Computed values

We ran HSE06 hybrid DFT on triclinic Gd4Zr3O12 in P-1 and found that its electronic contribution to the dielectric constant is 4.11, its refractive index is 2.03, its birefringence Δn is 0.035, its below-bandgap Fresnel reflectance is 0.115 and its electronic polarisability is 31.3 Å³ per formula unit.

We ran r2SCAN+U and HSE06 on SrNi2Sn2O7 in I4/mmm and found that its position of the strongest infrared absorption band is 432 cm^-1, its IR intensity of the most intense mode is 1974 km/mol, its summed IR intensity ΣI_IR is 8167 km/mol and its highest LO frequency of the IR-active modes is 854 cm^-1.

When cubic ZnMnFe4O8 in F-43m is calculated with r2SCAN+U and HSE06, the static k value is 16.

When electron transport in CaAl2Si2-type BaCd2As2 is calculated with r2SCAN + SOC (remark: The undoped crystal's own electrons and holes change the coefficient by 10 μV/K or more up to 10¹⁸ per cm³ at 900 K, and the second set's often at heavier doping and lower temperature too. Those values hang on the gap, and on giving electrons and holes the same relaxation time. r2SCAN usually makes a gap too narrow. HSE06 gives these bands a gap of 0.88 eV), the Seebeck coefficient α for a doping density of 1e+18/cm³ at 600 K is -454 uV/K, the Seebeck coefficient α for a doping density of 1e+19/cm³ at 600 K is -259 uV/K and the Seebeck coefficient α for a doping density of 1e+20/cm³ at 600 K is -90 uV/K.